Simulation summary

Crystal & Symmetry & Method & Remark & Result & measured \\
\hline
matlockite-type bismuthyl chloride & - & r2SCAN+rVV10 & - & density 7.76 g/cm³; cohesive energy 3.74 eV/atom & density 7.72 g/cm³ (288 K) \\
TiNb₃Ru₄ intermetallic & Im3̄m, cubic & GGA-PBE & - & density 9.68 g/cm³; energy above competing phases 24 meV/atom; cohesive energy 6.97 eV/atom; states at Fermi level 1.46 per eV per atom & - \\
cesium sodium aluminum fluoride Cs₂NaAl₃F₁₂ & R3̄m, rhombohedral & GGA-PBE & - & formation energy -3.4 eV/atom & - \\
RhSbBr & P2₁3, cubic & the learned potential PET-MAD, at its own relaxed structure and not DFT's & - & volume, as a learned potential alone relaxes it 22.47 Å³ per atom; formation energy, as a learned potential alone relaxes it -0.341 eV per atom; energy above rivals, as a learned potential alone relaxes it 225 meV per atom & - \\
W3Se4Br2Cl2 & Cm & HSE06 hybrid DFT & - & calculated least direct gap 1.50 eV & - \\
Lu₂GeBr₂ & R3̄m, rhombohedral & r2SCAN+rVV10 & - & magnetic moment 0.0 μB/atom & - \\
NiBe₃ intermetallic & I4/mmm, tetragonal & r2SCAN meta-GGA & - & magnetic moment 0.0 μB/atom & - \\
gallium aluminum phosphide GaAl₃P₄ & P2₁, monoclinic & DD-RSH-CAM with spin-orbit coupling & - & calculated excess of the least direct gap over the band gap by DD-RSH-CAM 0.00 eV & - \\
palladium platinum bromide PdPtBr₄ & P4₂/m, tetragonal & HSE06 hybrid DFT & - & calculated least direct gap 2.04 eV & - \\
Ta4C2PCl & R-3m & r2SCAN+rVV10 & - & formation energy -0.9 eV/atom & - \\
Y₂PF₂ & R3̄m, rhombohedral & r2SCAN+rVV10 & - & calculated band gap 0.0 eV & - \\
strontium yttrium cobalt oxide SrYCo₂O₆ & Imm2, orthorhombic & r2SCAN meta-GGA & - & density 5.99 g/cm³; cohesive energy 5.47 eV/atom & - \\
palmierite-type Nb₂Ba₃O₈ & - & HSE06 hybrid DFT & - & calculated least direct gap 6.22 eV & - \\
actinium aluminum titanium oxide Ac₂AlTiO₆ & I4/mmm, tetragonal & r2SCAN+U & - & shear modulus 88.6 GPa; Young's modulus 230 GPa & - \\
lanthanum gold sulfide LaAuS₂ & R3̄m, rhombohedral & HSE06 hybrid DFT & - & calculated least direct gap 3.57 eV & - \\
Mg5Ni2Fe5O7 & P4/mmm & r2SCAN meta-GGA & the magnetic order is undecided & magnetic moment 0.9 μB/atom & - \\